Computed values

DFT (r2SCAN) predicts that the (201) facet of CaPd₃Sn₂ (space group C2/m, #12) has a surface energy per unit area of 1.02 J/m2.
DFT (r2SCAN) predicts that the (110) facet of BaPtSi₃ (space group I4mm, #107) has a surface energy per unit area of 0.81 J/m2.
r2SCAN+rVV10 gives the (101̄2) facet of Zr₂Fe₃Al (space group P6₃/mmc, #194) a surface energy per unit area of 2.52 J/m2.
DFT (r2SCAN) gives the (110) surface of TiMn15Ni16 (space group Fm-3m) a surface energy per unit area of 1.97 J/m2.
DFT (r2SCAN) predicts that the (102) surface of NdTa3O9 (space group P21/m) has a surface energy per unit area of 1.05 J/m2.
r2SCAN+rVV10 gives the (101) facet of LaPdBi₂ (space group P4/nmm, #129) a surface energy per unit area of 0.86 J/m2.
r2SCAN+U predicts that the (001) surface of LaSm3Fe4O12 (space group Pm) has a surface energy per unit area of 1.30 J/m2.
DFT (r2SCAN) predicts that the (013) facet of WMnB₂ (space group Amm2, #38) has a surface energy per unit area of 3.01 J/m2.
r2SCAN+rVV10 gives the (110) facet of CsYS₄ (space group P4/nbm, #125) a surface energy per unit area of 0.48 J/m2.
DFT (r2SCAN) gives the (111) facet of antifluorite K₂O a surface energy per unit area of 0.24 J/m2.
DFT (r2SCAN) predicts that the (001) facet of HfSi (space group Cmcm, #63) has a surface energy per unit area of 1.93 J/m2.
DFT (r2SCAN) predicts that the (331) facet of Heusler ScAu₂In has a surface energy per unit area of 1.09 J/m2.
DFT (r2SCAN) predicts that the (121) surface of YNiO3 (space group Pnma) has a surface energy per unit area of 1.45 J/m2.
DFT (r2SCAN) predicts that the (012) facet of Ti₃Ni₂ (space group Pmmm, #47) (NM calculation) has a surface energy per unit area of 1.99 J/m2.
DFT (r2SCAN) predicts that the (100) facet of Zr₄BN₃ (space group Pm3̄m, #221) has a surface energy per unit area of 1.56 J/m2.
DFT (r2SCAN) gives the (221) facet of Gd₃FeO₆ (space group Cmc2₁, #36) (remark: may be polar) a surface energy per unit area of 1.11 J/m2.